DFT results

With r2SCAN+rVV10, we obtain for a wurtzite-type GaN(0001) capacitor with N-terminated VN(111) electrodes at zero bias (monodomain film of 8 cation layers, rocksalt VN electrodes strained to the film lattice, sharp interfaces, layer index increasing along P) (remark: not checked against measurements; an electrode reconstructed) an out-of-plane polar off-centering of cations relative to anions in cation plane 7 of 0.64 Å and an out-of-plane polar off-centering of cations relative to anions in cation plane 8 of 0.66 Å.